Computed values

According to r²SCAN, an O atom (bonded to 1 In and 2 Ga; 3.79 Å from the defect) at interstitial H (charge +1; as a hydroxyl; nearest metals Ga at 2.3 Å, Ga at 2.5 Å, Ga at 2.6 Å, In at 2.8 Å and In at 2.9 Å) in amorphous indium gallium oxide with an atomic In:Ga ratio of 1:2 (remark: not checked against measurements; a learned potential made the glass; without the cell's charged background, about 0.2 eV higher per unit of positive charge; with the core hole its sign may differ) has an initial-state O 1s binding-energy shift (relative to its element's mean in the defect-free film) of -0.08 eV and an initial-state O 1s binding-energy shift (relative to the same atom without the defect) of 0.14 eV.